Computed values

[r2SCAN+rVV10//rev-vdW-DF2] adsorbed Ta(CH3)Br4 on Al-terminated Al3Ta(110) (remark: the same calculation in rev-vdW-DF2 missed its lab check): formation energy relative to Ta(s), HBr(g), CH4(g) and H2(g) = -4.90 eV
[RPBE + Boltzmann transport] face-centered cubic elemental silver: ρ_ph(295 K) = 2.15 μΩ cm, ρ_ph(373 K) = 2.74 μΩ cm, ρ_ph(673 K) = 4.97 μΩ cm
[DFT-HSE06] single N-for-O substitution in an amorphous oxide with cation composition In:Ga:Zn = 4:1:1, site: O, original coordination: 4 In (2.12, 2.15, 2.17, 2.20 Å) (remark: a learned potential made the glass; not checked against measurements, and a related check on crystals missed; one site in one model): reaction energy E_r for occupying the vacant O site from ½N2 (charge state going from 0 to -1, electron chemical potential at the CBM, negative if downhill) = 0.54 eV, reaction energy E_r for occupying the vacant O site from ½N2 (charge state going from +2 to -1, electron chemical potential at the CBM, negative if downhill) = 1.84 eV
[RPBE] Si (elemental silicon) (space group Fd-3m, no. 227), ordered Sb-for-Si substitution (1 per 16 Si sites), F-43m Si15Sb cell, zero net charge, [111] tensile loading, transverse and shear stresses relaxed (remark: not checked against measurements; earlier instabilities weren't tested): ideal tensile strength (first maximum of the true stress) = 13.9 GPa, ε_eng at peak tensile stress = 17.5 %, relative change in ideal tensile strength (ITS) compared with the undoped material = -24.4 %
[rev-vdW-DF2] β-Si3N4(0001) surface terminated with 6.0 NH2 and 6.0 NH per nm², band of the antisymmetric Si-N stretch of N bonded to two C and Si (one mode per cell) at the reacting site after the step N-H* + SiMe2(NMe2)2 → N-SiMe(NMe2)2* + CH4, simulation cell of 1.5 nm² (remark: not checked against measurements; the product may have lower forms): surface-normal component of the infrared intensity per cell = 0.4 km/mol
[r2SCAN+rVV10] amorphous HfO2 with 6.7 OH per nm², after replacing 1.7 OH per nm² by Br, 1.20 nm² cell (remark: a rebuilt layer, which a real surface needn't reach; one patch of a glass that a learned potential made): n_bb,broken per simulation cell = 1
[transition-state theory on HSE06-D3(BJ) on r2SCAN+rVV10 geometries] one He atom on free-standing monolayer 1H-MoS2 with two S vacancies, one in each face and as close as they can be (remark: not checked against measurements; bonds of the sheet break open; rough, by a factor of ten or more; no tunnelling): log10 of the through-sheet barrier-crossing rate (s⁻¹ per pore, from the gas phase at 1 bar, 25 °C) = -61.3, log10 of the through-sheet barrier-crossing rate (s⁻¹ per pore, from the gas phase at 1 bar, 400 °C) = -23.4
[r2SCAN+rVV10] initially bare cubic TaN(100), after replacing 2.6 N per nm² by 3 F each, cell area 0.77 nm² (remark: from a provisional projection; r2SCAN+rVV10's magnetism here may be an artefact; the starting surface has a lower form): mean F-Ta ICOHP for added fluorine bonded to 2 Ta = -3.44 eV, average covalent bond order ICOBI between F and Ta for newly added F bonded to 2 Ta = 0.37
[DFT-HSE06] HfZrO4 (hafnium zirconate) (space group Pc, no. 7), oxygen–zirconium divacancy (Va(O)–Va(Zr)), polar orthorhombic phase, Hf and Zr in alternate (001) planes, charge -3, spin 1/2, on the O site with 1 Hf and 2 Zr at a mean 2.11 Å, about C1 symmetry, nucleus: O with 2 Hf at 2.13 to 2.22 Å and 2 Zr at 2.13 to 2.26 Å, 5.59 Å from the atom with the most spin: l = 1 component of the spin population in the atom's PAW sphere = 0.004 electrons
[r2SCAN with semicore states] amorphous InGaZnO4 of low density (5.24 g/cm³), O atom (bonded to 2 In and 1 Ga at 1.83 to 2.14 Å), defect-free, quenched sample 4 (remark: such values missed their lab check; a learned potential made the glass): ¹⁷O QCC (C_Q) = 5.31 MHz
[DFT-PBEsol] a 2-atom Ru cluster on Cu(100), unreacted with the surface (remark: the same calculation in r2SCAN+rVV10 missed its lab check): energy of the heaped or upright form less the flat-lying form = 2.48 eV
[DFT-HSE06] O vacancy decorated with 2 H atoms near the amorphous Al2O3/amorphous InGaZn4O7 interface, d_int = 2.2 Å (in a-InGaZn4O7, from interface #1) (remark: one site in one model): spin-only total magnetic moment of the supercell, charge state +1 = 1 μ_B, largest atomic Hirshfeld spin population, on Zn, charge state +1 = 0.19 μ_B
[CCSD(T)//ωB97X-D3(BJ)] O2CH⁻ formation via the gas-phase ion-pair process Pd(O2CH) + e → O2CH⁻ + Pd⁺ + e (remark: not checked against measurements): thermodynamic threshold (T = 0 K) = 7.82 eV
[harmonic transition-state theory on rev-vdW-DF2] cyclo[C(CH2)CHCHCHCH]* dissociation to cyclo[C(CH2)CCHCHCH]* + H* over the Sc/Si-terminated (010) surface of ScSi (indexed with c < a < b) (remark: this method missed its lab check on barriers): log10(k_1/s⁻¹), forward step, T = 200 °C = -2.0, log10(k_1/s⁻¹), forward step, T = 300 °C = 0.6, log10(k_1/s⁻¹), forward step, T = 400 °C = 2.5, log₁₀(k_−1/s⁻¹), reverse step, per site with θ = 1 for each reacting adsorbate, T = 300 °C = 4.3, base-10 logarithm of the reactive sticking coefficient at 300 °C = 0.0
[transition-state theory on optB88-vdW//r2SCAN+rVV10] Mo (110), bare, reaction imidazole → N2C3H3* + H* (by N-H scission), 1.12 nm² surface unit cell, gas-phase pressure of 10 Pa (remark: r2SCAN+rVV10 missed its lab check on sticking probabilities; with estimated vibrations): log10 of the forward rate constant from the adsorbed state (s⁻¹) at 250 °C = 5.3
[DFT-HSE06] tetragonal ZrO2:Ge,Ti (P42/nmc, 3.12% Ge and 3.12% Ti relative to all cations), zero stress, one Zr30GeTiO64 special quasirandom structure (SQS) (remark: not checked against measurements): theoretical E_g (counting any defect levels) = 5.18 eV
[r2SCAN with HSE06 band edges] monoclinic gallia, Fe interstitial (remark: a lower state may be missing; less sure for a partly filled d or f shell; the host's gap may be too narrow): charge-state transition level (2+/+) referenced to the VBM = 3.11 eV, charge-state transition level (2+/+) under the CBM = 1.08 eV
[LAK on r2SCAN geometries] amorphous multicomponent oxide with In, Ga and Zn cations in a mole ratio of 5:1:6, O atom (neighbours In at 2.05 Å (which has 5 O), In at 2.15 Å (5 O), In at 2.31 Å (6 O), In at 2.54 Å (6 O); 2.59 Å from the defect) at an O vacancy (charge +2; the missing O was bonded to 3 In and 1 Zn; nearest metals In at 2.4 Å, In at 2.5 Å, Zn at 2.7 Å, In at 2.9 Å and Zn at 3.1 Å) (remark: such values missed their lab check; a learned potential made the glass; the sign means little, as η is near 1): ¹⁷O QCC (C_Q) = 3.48 MHz, EFG asymmetry parameter η = 0.97
[DFT-r2SCAN] H on O's site in a stack of orthorhombic Hf0.5Zr0.5O2 between TiN(111) electrodes with 5.6 more O per nm², 1.9 Å from the electrode's outer plane at interface 1, at a site bonded to 2 Hf + 3 Ti, 6.3×10¹³ per cm² (remark: one site in one model; the oxide holds a little charge at the Fermi level; only its sign was checked against measurements): electron Schottky barrier shift (positive if the effective work function rises) = 0.12 eV
[rev-vdW-DF2] bare (0001)-oriented α-Al2O3 substrate, ordered monolayer of the carboxylic acid C12H24O3 (R-COOH → RCOO* + H*, R = 11-hydroxyundecyl, H* on a surface anion) (remark: not checked against measurements; a small difference, which magnifies errors): reaction energy per additional molecule as coverage goes from 2.56 to 3.41 nm⁻² (negative if favourable) = -3.7 eV, reaction energy per additional molecule as coverage goes from 3.41 to 5.11 nm⁻² (negative if favourable) = -2.6 eV
[r2SCAN+rVV10] SiH2Cl2 on clean anatase TiO2(101), coverage 0.86 per nm², reacted: split into SiH2Cl (on O and Ti) and Cl (on Ti), 1 Si-Cl bond opened (remark: not checked against measurements; other products may be lower): energy change on reactive adsorption of the gas-phase molecule (negative if exothermic) = -1.56 eV
[r2SCAN+rVV10//rev-vdW-DF2] the reaction RhCp(CO)2* + H* → Rh(CO)2* + CpH* on Al/Rh-terminated RhAl(110) (remark: this method puts whole depositions too far uphill): ΔE_rxn (species adsorbed separately) = -0.45 eV
[rev-vdW-DF2] Co(acac)2 adsorbed on Si-terminated CoSi2(111), acac: acetylacetonate (remark: this method missed its lab check on binding energies): harmonic Gibbs free energy of adsorption at 10 Pa and 200 °C = -0.33 eV, harmonic Gibbs free energy of adsorption at 10 Pa and 300 °C = 0.02 eV, harmonic Gibbs free energy of adsorption at 10 Pa and 400 °C = 0.36 eV
[DFT-PBEsol] substitutional W on the Al site at the Σ5 (210)[001] symmetric tilt grain boundary in L1₂-ordered Al3Sc, area per solute atom of 1.12 nm² (remark: not checked against measurements): energy change on moving the solute from a substitutional site in bulk Al3Sc to the most stable segregation site = -0.78 eV
[transition-state theory on r2SCAN+rVV10] bare TiN(100) surface, tetraisopropoxohafnium adsorbed, 1.78 nm² surface unit cell, gas-phase pressure of 10 Pa (remark: not checked against measurements): log₁₀ of the equilibrium fractional surface coverage of the undissociated molecule at 250 °C, reactions excluded = 0.0
[PBE0-D3(BJ)//ωB97X-D3(BJ)] dissociative electron capture by gaseous GaH(NH3) to form the GaH⁻ anion and neutral NH3 (remark: not checked against measurements): thermodynamic threshold (T = 0 K) = 0.23 eV
[HSE06 on r2SCAN+rVV10 geometries] La in place of Hf at the 180° domain wall on (010) in polar orthorhombic (Pca21) Hf0.5Zr0.5O2, with the tetragonal pattern reversed and the polar layers in register, which is locally Pbca, cations ordered in planes that alternate along c, at +1% biaxial strain across the polar axis, charge -1, defect at (0, 0, 0) of the non-polar parent's cell, one defect per 53 Å² of wall, wall moving with oxygen crossing the cation plane (remark: not checked against measurements; uncorrected for its images' field, which can attract the wall): energy barrier for the domain wall to step through the defect in the easier direction = 0.927 eV, activation energy of the single wall step that crosses the defect, taken in the harder direction = 0.981 eV, overall energy barrier for the domain wall to pass the defect, easier direction = 0.992 eV, overall migration barrier of the domain wall past the defect in the harder direction = 1.060 eV
[a collision-limit estimate on ωB97M(2)//PBE0-D3(BJ)] the gas-phase reaction Co(MeCp)(chd) → Co(MeCp) + chd, chd: 1,3-cyclohexadiene (remark: not checked against measurements; far from the other functionals): log₁₀ of the upper-bound high-pressure-limit rate coefficient in s⁻¹ at 200 °C = -27.6, log₁₀ of the upper-bound high-pressure-limit rate coefficient in s⁻¹ at 300 °C = -19.1, log₁₀ of the upper-bound high-pressure-limit rate coefficient in s⁻¹ at 400 °C = -13.2
[TASK on r2SCAN geometries] 4H-SiC (P63mc) doped with tellurium to 1.0×10²¹ cm⁻³ (2.08% of the silicon sites), ordered neutral h-site dopants, 4 C neighbors, undoped-host lattice (r2SCAN), site sym. 3m, w/o SOC (remark: not checked against measurements; another form is close in energy, and other methods may prefer it): theoretical mean energy of the Te p level in the gap (above the valence band edge) = 1.99 eV, theoretical bottom of the Te p level in the gap (above the valence band edge) = 1.70 eV, theoretical top of the Te p level in the gap (above the valence band edge) = 2.07 eV, occupation of the in-gap Te p state = 100 %, share on Te of the Te p level in the gap = 33 %
[DFT-HSE06] vacant O site with NH introduced, near the interface of amorphous SiO2 on amorphous InGaZnO4, d_int = 1.3 Å (in a-InGaZnO4, from interface #1) (remark: one site in one model; the glass itself may hold the carrier; the passivant doesn't stay bonded at the defect; includes a wider rearrangement of the stack; an unsure charge correction; this method missed its lab check): +4/+3 trap level above the valence band edge of amorphous InGaZnO4 = 0.48 eV
[r2SCAN+rVV10] single In adatom on freestanding monolayer graphene with a divacancy edged by 4 alternating N and O dopants, initial adsorption site, periodic layer of 70 atoms per supercell: φ on the metal-atom side = 3.85 eV
[DFT-PBEsol] tetragonal (P42/nmc) Hf0.5Zr0.5O2 with Tb on 12.5% of the cation sites and compensating vacancies on 3.12% of the O sites, stress-free, one quasi-random Hf14Zr14Tb4O62 cell (remark: not checked against measurements; the tetragonal cell is distorted, and is tetragonal only on average; nearer to cubic than to tetragonal): minimum pseudocubic lattice parameter = 5.111 Å, median of the three pseudocubic lattice parameters = 5.121 Å, largest of the three pseudocubic cell lengths = 5.127 Å